DFT results

r2SCAN with semicore states predicts that an In atom (bonded to 6 O at 2.08 to 2.63 Å) in amorphous In-Ga-Zn oxide (In:Ga:Zn = 10:1:1) (defect-free, quenched sample 2) (remark: such values missed their lab check, which had only other elements; a learned potential made the glass) has a ¹¹⁵In C_Q of -219 MHz.